Computed values

- LiRuAs in P$\bar{6}$2m: SCAN calculated electronic band gap 0.00 eV
- Cs2AgRhCl6 in P-3m1, -1% biaxial strain in the (10-10) plane: hybrid DFT (HSE06) calculated electronic band gap 2.47 eV
- AgAuCl4 in C2/c, +2% biaxial strain in the (001) plane: PBEsol+D3(BJ) calculated electronic band gap 0.59 eV
- PdAlO$_2$ in P6$_3$/mmc, on the lattice of PdGaO2: hybrid DFT (HSE06) calculated electronic band gap 0.00 eV